Simulation summary

| crystal | theory | remark | atomic exchange rate per path, adatom with surface atom, at 25 °C [s⁻¹] | atomic exchange rate per path, adatom with surface atom, at 100 °C [s⁻¹] | atomic exchange rate per path, adatom with surface atom, at 250 °C [s⁻¹] | atomic exchange rate per path, adatom with surface atom, at 400 °C [s⁻¹] |
|---|---|---|---|---|---|---|
| single Ru adatom on the Cu(111) surface alloy with 25 at.% Ir in the outermost layer | transition-state theory on PBEsol with r2SCAN+rVV10's prefactor | not checked against measurements; the added element's arrangement is assumed; the prefactor is assumed, and may be tenfold off | 7.7e-05 | 0.15 | 870 | 100000 |